Simulation summary

Within r2SCAN+rVV10, AlKTe2 in I4/mcm, No. 140 is found to have an average vibrational frequency of the potassium atoms of 105 cm-1, an average vibrational frequency of the aluminum atoms of 274 cm-1 and an average vibrational frequency of the tellurium atoms of 95 cm-1.
Ce2CN4 in P-3m1, No. 164 (at T = 300 K) was studied in r²SCAN, where its wavenumber below which modes carry 50% of the heat in a polycrystal with 100 nm grains equals 99 cm-1 and its wavenumber below which modes carry 90% of the heat in a polycrystal with 100 nm grains equals 174 cm-1.
Within r²SCAN, KClF6 in R-3, No. 148 is found to have a maximum phonon frequency of 714 cm-1, a maximum ωLO(Γ) of 714 cm-1, a phonon band centre of 248 cm-1, a Debye temperature from the mean lattice vibrational frequency of 476 K, a width of the largest phonon bandgap of 152 cm-1 and a zero-point vibrational energy of 46.2 meV atom⁻¹.
Within r2SCAN+SOC, RhAsP in P21/c, No. 14 (remark: The undoped crystal's own electrons and holes change the coefficient by 10 μV/K or more up to 10¹⁸ per cm³ at 600 K and up to 10¹⁹ at 900 K, and the second set's often at heavier doping and lower temperature too. Those values hang on the gap, and on giving electrons and holes the same relaxation time. r2SCAN usually makes a gap too narrow. HSE06 gives these bands a gap of 0.87 eV) is found to have an undoped conductivity-to-relaxation-time ratio in the third most conductive principal direction at 300 K of 3.4e-05 ×10¹⁸ per Ω m s, an undoped conductivity-to-relaxation-time ratio in the third most conductive principal direction at 600 K of 0.036 ×10¹⁸ per Ω m s and an undoped conductivity-to-relaxation-time ratio in the third most conductive principal direction at 900 K of 0.51 ×10¹⁸ per Ω m s.
Bi2MgCa2 in Cmc21, No. 36 was studied in r2SCAN+rVV10 and r2SCAN, where its highest electromechanical coupling k² in the thickness-shear mode equals 19.0 %, its largest thin-film piezoelectric coefficient e31,f equals 1.28 C m⁻² and its highest piezoelectric harvester figure of merit equals 7.0 GPa.
NASICON-type CaZr4P6O24 was studied in r²SCAN, where its Raman shift of the strongest line equals 1012 cm-1, its % of total integrated Raman intensity in the dominant peak equals 11, its scattering efficiency per unit path length and solid angle of the strongest Raman peak equals 37 ×10⁻⁹ per cm per sr, its combined scattering efficiency of all Raman-active modes equals 320 ×10⁻⁹ per cm per sr and its Tr(ε∞)/3 equals 2.87.
Within PBEsol+U, CaRhF6 in R-3 is found to have a highest LO frequency of the IR-active modes of 657 cm-1.
rocksalt NaBr in Fm-3m, No. 225 was studied in r2SCAN+rVV10, where its average self-force constant of Na equals 32 N/m and its average self-force constant of Br equals 41 N/m.